Simulation summary

bare Mo(110), C atom (bonded to H, N and C, and to Mo of the surface; one of 2 alike) of intact adsorbed 1,3-dimethylimidazol-2-ylidene, coverage 0.89 per nm²
functional: PBEsol ΔSCF on r2SCAN+rVV10 geometries
remark: its lab check passed, but had no case like this
C 1s binding energy (referenced to the Fermi level, calibrated to one measured line): 285.29 eV

2×1-reconstructed Si(100) slab with both atoms of every dimer singly H-terminated, C atom (in C6H18N3Ti; bonded to 3 H and N; one of 6 alike) of the adsorbed product of the step Si-H* + Ti(NMe2)4 → Si-Ti(NMe2)3* + HNMe2, at a coverage of 0.85/nm²
functional: r2SCAN ΔSCF on r2SCAN+rVV10 geometries
remark: its lab check passed, but had no case like this; the product may have lower forms
C 1s core-level binding energy (CLBE, from the surface's pre-adsorption vacuum level, aligned to one measured peak): 290.93 eV

a-SiO2 functionalized with OH at 4.1 groups/nm², C atom (in a molecule with no bond to the surface; bonded to N and 2 C; C-N 1.37 Å, C-C 1.40 to 1.41 Å) of intact adsorbed benzotriazole, at a coverage of 0.69/nm²
functional: PBEsol ΔSCF on r2SCAN+rVV10 geometries
remark: its lab check passed, but had no case like this; one small patch, and a learned potential made the glass; the surface is metastable, as it has a lower form
C 1s core-level binding energy (CLBE, from the surface's pre-adsorption vacuum level, aligned to one measured peak): 291.19 eV

pristine (001) facet of m-HfO2, C atom (in C5H7O2; bonded to O and 2 C; one of 2 alike) of reacted acetylacetone (enol) (split into C5H7O2 (on Hf) and H (on O)), at a coverage of 0.95/nm²
functional: HSE06 ΔSCF on r2SCAN+rVV10 geometries
remark: its lab check passed, but had no case like this; the surface is metastable, as it has a lower form; other products may be lower; less sure, as electrons probably drifted into a level that the hole pulls down
C 1s core-level binding energy (CLBE, from the surface's pre-adsorption vacuum level, aligned to one measured peak): 293.40 eV

bare (0001)-oriented ruthenium surface, C atom (in C9H15Pt; bonded to 3 H and Pt; one of 3 alike) of the adsorbed product of the step Pt(MeCp)Me3 → C9H15Pt* + H* (Pt(MeCp)Me3 dissociates at a C-H bond of the ring's methyl), at a coverage of 0.99/nm²
functional: PBEsol ΔSCF on r2SCAN+rVV10 geometries
remark: its lab check passed, but had no case like this; the product may have lower forms; a charge-transfer final state, so the main line may lie higher
C 1s binding energy (referenced to the Fermi level, calibrated to one measured line): 284.46 eV

clean Si-Co-Si trilayer-terminated CoSi2(111), C atom (bonded to 3 H and C; one of 4 alike) of intact adsorbed SiH2(NEt2)2, at a coverage of 0.91/nm²
functional: PBEsol ΔSCF on r2SCAN+rVV10 geometries
remark: its lab check passed, but had no case like this; partly dissociated, with a bond stretched by over 18%; at best metastable, as a reacted form is lower
C 1s binding energy (referenced to the Fermi level, calibrated to one measured line): 284.52 eV

bare Co(0001), C atom (in CH3O2S; bonded to 3 H and S) of reacted MeSO3H (split into CH3O2S (on Co) and OH (on Co)), coverage 1.19 per nm²
functional: r2SCAN ΔSCF on r2SCAN+rVV10 geometries
remark: its lab check passed, but had no case like this; other products may be lower
C 1s binding energy (referenced to the Fermi level, calibrated to one measured line): 285.19 eV

NH2/NH3-terminated AlN(0001) (3:1, one adsorbate on each top Al atom), C atom (bonded to H, O and 2 C) of intact adsorbed AlMe2(OiPr), at a coverage of 1.00/nm²
functional: HSE06 ΔSCF on r2SCAN+rVV10 geometries
remark: its lab check passed, but had no case like this; the slab has an unscreened polarization field; the slab's own field lowers the top's lines by roughly 0.55 eV against the substrate's
C 1s core-level binding energy (CLBE, from the surface's pre-adsorption vacuum level, aligned to one measured peak): 290.39 eV

hydroxylated w-ZnO(0001) with a bridging OH coverage of 5.6 nm⁻², C atom (in C2H5O3Zn; bonded to 3 H and C) of the adsorbed product of the step O-ZnEt* + O3 → O-Zn(OOOEt)* (earlier: ZnEt2 binds at O-H and loses Et as C2H6), at a coverage of 0.92/nm²
functional: HSE06 ΔSCF on r2SCAN+rVV10 geometries
remark: its lab check passed, but had no case like this; the slab has an unscreened polarization field; the slab's own field lowers the top's lines by roughly 0.2 eV against the substrate's; the product may have lower forms
C 1s core-level binding energy (CLBE, from the surface's pre-adsorption vacuum level, aligned to one measured peak): 288.57 eV

clean NiSi(010) (Pnma setting, b the shortest axis), C atom (bonded to 2 F, and to 2 Si of the surface) of intact adsorbed CF2, at a coverage of 0.89/nm²
functional: PBEsol ΔSCF on r2SCAN+rVV10 geometries
remark: its lab check passed, but had no case like this; the thin slab distorts; the surface is metastable, as it has a lower form; at best metastable, as a reacted form is lower; a bond of the surface opens
C 1s binding energy (referenced to the Fermi level, calibrated to one measured line): 287.05 eV

TiN(111) with a complete O monolayer at the would-be N positions and 1/3 ML of H bound to O, C atom (in C6H19N2Si, which has no bond to the surface; bonded to 3 H and Si; C-Si 1.87 Å) of reacted SiMe2(NMe2)2 (turned into C6H19N2Si (with H from the slab, with no bond to the surface)), at a coverage of 1.08/nm²
functional: PBEsol ΔSCF on r2SCAN+rVV10 geometries
remark: its lab check passed, but had no case like this; an idealized termination; other products may be lower; a charge-transfer final state, so the main line may lie higher
C 1s binding energy (referenced to the Fermi level, calibrated to one measured line): 286.25 eV

a-Si3N4 with 4.3 NH2 sites and 4.3 NH sites per nm² of surface, C atom (bonded to 3 H and C; one of 2 alike) of intact adsorbed AlMe2(OiPr), at a coverage of 0.86/nm²
functional: HSE06 ΔSCF on r2SCAN+rVV10 geometries
remark: its lab check passed, but had no case like this; one small patch, and a learned potential made the glass; the surface is metastable, as it has a lower form
C 1s core-level binding energy (CLBE, from the surface's pre-adsorption vacuum level, aligned to one measured peak): 288.45 eV

pristine (-111) facet of m-ZrO2, C atom (in C2H3O2; bonded to 2 O and C) of reacted acetic acid (split into C2H3O2 (on Zr) and H (on O)), at a coverage of 0.75/nm²
functional: HSE06 ΔSCF on r2SCAN+rVV10 geometries
remark: its lab check passed, but had no case like this; other products may be lower; less sure, as electrons probably drifted into a level that the hole pulls down
C 1s core-level binding energy (CLBE, from the surface's pre-adsorption vacuum level, aligned to one measured peak): 294.22 eV

amorphous Al2O3 with 7.2 F atoms/nm², C atom (bonded to H and 2 C; one of 5 alike) of intact adsorbed aniline, at a coverage of 0.90/nm²
functional: HSE06 ΔSCF on r2SCAN+rVV10 geometries
remark: its lab check passed, but had no case like this; one small patch, and a learned potential made the glass; the surface is metastable, as it has a lower form; a bond of the surface opens
C 1s core-level binding energy (CLBE, from the surface's pre-adsorption vacuum level, aligned to one measured peak): 290.96 eV

clean GaAs(110), C atom (bonded to H, N and C; one of 2 alike) of intact adsorbed pyridine, at a coverage of 0.74/nm²
functional: PBEsol ΔSCF on r2SCAN+rVV10 geometries
remark: its lab check passed, but had no case like this; less sure, as electrons probably drifted into a level that the hole pulls down
C 1s core-level binding energy (CLBE, from the surface's pre-adsorption vacuum level, aligned to one measured peak): 290.93 eV

bare Rh(111), C atom (in C6H18N3Si; bonded to 3 H and N; C-N 1.45 Å) of reacted SiH(NMe2)3 (split into C6H18N3Si (on Rh) and H (on Rh)), coverage 1.01 per nm²
functional: r2SCAN ΔSCF on r2SCAN+rVV10 geometries
remark: its lab check passed, but had no case like this; other products may be lower; the hole is probably overscreened in this small cell
C 1s binding energy (referenced to the Fermi level, calibrated to one measured line): 285.46 eV